DFT results

an O vacancy with added 2 H near the interface of Al2O3 on Ga-terminated GaAs(001) (0.1 Å into the amorphous Al2O3 from interface 1, the upper cation-terminated (001) face of GaAs against Al2O3) was studied in HISS (remark: one site in one model; one charge is only metastable; the same calculation in HSE06 missed its lab check), where its transition level above valence band of GaAs (0/-1) equals 2.25 eV.
a gallium vacancy near the interface of HfO2 with the (110) surface of GaAs (interface 2 (lower GaAs (110) vs HfO2), 3.3 Å into GaAs, site with 4 As bonds) was studied in TASK (remark: one site in one model; the defect moves or rebonds away from this site; not converged with the cell's size; the same calculation in HSE06 missed its lab check), where its transition level above valence band of GaAs (+3/+1) equals 0.00 eV.